DFT results

- BaSc2O4 (Fd-3m): DFT (PBEsol) formation energy -3.30 eV/atom